At the r²SCAN+SOC level, the (10-10) surface of SrPtZn in P-62m (18.8 Å film) shows a density of states within about 0.2 eV of the Fermi level of 0.285 states/eV per atom. According to LDA, a slab cut parallel to the (110) plane of Ta2NbRu2Cu (approximately 8 Å thick, with Ir on the outermost Ru sites) has a density of states within about 0.2 eV of the Fermi level of 0.744 states/eV per atom. At the r²SCAN level, the (110) surface of Pt4PdZn5 in P4/mmm (8.0 Å film) (remark: doubtful) shows a density of states within about 0.2 eV of the Fermi level of 0.392 states/eV per atom. According to LDA, tetragonal Sc5Ru4Au in P4/mmm has a density of states within about 0.2 eV of the Fermi level of 0.586 states/eV per atom. According to r²SCAN, the (110) surface of tetragonal Ag2Cu3 in P4/mmm (7.9 Å thin film) (remark: doubtful) has a density of states within about 0.2 eV of the Fermi level of 0.345 states/eV per atom. According to GGA-PBEsol, the (110) surface of cubic RhCoZnAl in F-43m (8.2 Å thin film) has a density of states within about 0.2 eV of the Fermi level of 0.905 states/eV per atom and a largest spin moment on one atom of 0.925 μB. At the r²SCAN level, the (010) surface of monoclinic WIrRh in P21/m (6.5 Å thin film) shows a density of states within about 0.2 eV of the Fermi level of 1.121 states/eV per atom. At the r²SCAN+D3(BJ) level, Mg3TiRh4 in R-3m shows a density of states within about 0.2 eV of the Fermi level of 0.392 states/eV per atom. At the mBEEF level, the (11-20) surface of Hf2C in R-3m (4.9 Å film) (remark: doubtful: the average over energy may be far from the value at the Fermi level itself, and can even change the other way) shows a density of states within about 0.2 eV of the Fermi level of 0.802 states/eV per atom. According to optB88-vdW, orthorhombic Cu2Zn3 in Fdd2 has a density of states within about 0.2 eV of the Fermi level of 0.234 states/eV per atom. At the GGA-PBEsol level, the (11-20) surface of rhombohedral Ca2LaAg2Ge2 in R-3m (6.8 Å thin film) shows a density of states within about 0.2 eV of the Fermi level of 0.572 states/eV per atom. At the LDA level, rhombohedral MgNi2In4 in R-3m shows a density of states within about 0.2 eV of the Fermi level of 0.466 states/eV per atom. At the r²SCAN level, rhombohedral Ba2ZnAl in R3m shows a density of states within about 0.2 eV of the Fermi level of 1.022 states/eV per atom and a mean Fermi velocity of 2.526 10⁵ m/s. According to r²SCAN+rVV10+SOC, a sheet of TaMoSe4 in Pmma (2 layers) has a density of states within about 0.2 eV of the Fermi level of 0.510 states/eV per atom. At the vdW-DF-C09 level, tetragonal Cu2NiAsS4 in I-42m shows a density of states within about 0.2 eV of the Fermi level of 0.550 states/eV per atom. According to r²SCAN, tetragonal USbS in P4/nmm has a density of states within about 0.2 eV of the Fermi level of 0.777 states/eV per atom, a spin polarisation near the Fermi level of 63.72 % and a largest spin moment on one atom of 2.597 μB. According to HSE06, the (110) surface of tetragonal PtNi2CuAl4 in P4mm (8.2 Å thin film) has a density of states within about 0.2 eV of the Fermi level of 0.364 states/eV per atom. According to HISS+SOC, orthorhombic TiTa2Mo in Immm has a density of states within about 0.2 eV of the Fermi level of 0.808 states/eV per atom and a mean Fermi velocity of 4.362 10⁵ m/s.